Calculated properties

[Mn(C3H3O4)(H2O)4]⁺(aq), octahedral, sextet, ligand bound by 2 carboxyl O, protonated at carboxyl O; ligand, in any protonation state: malonate
functional: ωB97M-V/SMD//B3LYP-D4 with 12 explicit outer waters
total IAO charge on the outer water molecules: 0.35 e